Simulation summary

LiPdIn2 [#225] was studied in PET-OMAD-S (machine-learned potential), where its average volume per atom equals 17.3 Å³/atom. InGa3S2Se4 [#1] was studied in HSE06, where its formation enthalpy equals -0.70 eV per atom. Within rSCAN, PtCoO2 [R-3m] (at 5 GPa) is found to have a density of states within about 0.2 eV of the Fermi energy of 0.126 states/eV per atom. Within HSE06, RbTaO3 [R-3] is found to have a formation enthalpy of -2.69 eV per atom.